Formula & Space group & System & Method & Result & experiment \\
\hline
rhombohedral GeAs2S4 & R-3m & - & rVV10 & stiffness matrix element C13 22.80 GPa; stiffness matrix element C33 51.61 GPa; stiffness matrix element C44 23.16 GPa; Hill-averaged Poisson ratio 0.253 & - \\
monoclinic BaSr2Pb3SeS5 & Cm & - & DFT-PBEsol & ΔEf -1.3 eV atom⁻¹ & - \\
Cr2Fe3CoGa2C2 & Fmmm & - & SevenNet-0 (machine-learned potential) & G_Hill 60.40 GPa; VRH Young's modulus 163.4 GPa; frequency of the highest optical mode at Γ in the computed cell 619.1 cm^-1; energy of mixing ΔE_mix (reference states: CrCo2GaC and CrFe2GaC, both in space group P4/mmm) -4.711 meV per atom; Hill-averaged Poisson ratio 0.353; vL (polycrystal) 5.974 km s⁻¹ & - \\
orthorhombic Bi2GeO5 & Cmc21 & -0.75% biaxial strain in the (100) plane & DFT-PBEsol & computed direct gap Eg,dir 2.616 eV & Bi2GeO5 (orthorhombic, Cmc21): optical gap 3.35 eV (powder, nanostructure, from absorption edge near 370 nm, nanosheet microflowers, UV-vis diffuse reflectance) \\